tetragonal Mg₂SiO₄ (No. 122), neutral O vacancy (V_O), 56-atom cell, from the pure elements / HSE06 / defect formation energy: 6.27 eV
Mg5Y, (101) film, about 13 Å thick ({301} on the underlying tetragonal axes) / r2SCAN / workfunction: 3.63 eV